First-principles data

Calculations on a gain peak (mostly the O-H stretch of hydrogen-bonded OH bonded to Al and Si) in the infrared difference spectrum (after less before, reacting groups only, field normal to the surface, 20 cm-1 line width) of the step Al-O-H* + HfCl4 → Al-O-HfCl3* + HCl (earlier: AlMe3 monomer binds at O-H and loses Me as CH4, then H2O replaces the grafted group's Me with OH, releasing CH4 (twice)) on SiO₂(101) (α-cristobalite, 4.9 single silanols/nm²) (1.6 nm² surface cell) with r2SCAN+rVV10 (remark: not checked against measurements; the product may have lower forms) yield an increase in infrared intensity per cell (equivalent single line of the same height) of 240 km/mol.

With r2SCAN on HSE06 geometries, we obtain for the Te–Sn complex (Te_Si–Sn_Si) in diamond cubic Si (charge +1, spin 1/2, about C3v symmetry, nucleus: Te with 3 Si at 2.62 to 2.63 Å and 1 Sn at 2.83 Å, part of the defect, 2.62 Å from the atom with the most spin) (remark: probably depends on the cell's size) a spin density integrated over the atom's Voronoi cell of 0.013 electrons.